At the PET-OMat-S (machine-learned potential) level, PtNiCuAl [Pmmm] shows a lowest optical phonon frequency at Γ (imaginary shown as negative) of 124.2 cm-1.
At the r²SCAN0 level, zinc tin arsenide [Amm2] shows a calculated E_gap of 0.79 eV. Experimentally, ZnSnAs2 (I-42d) has a band gap of 0.7 eV.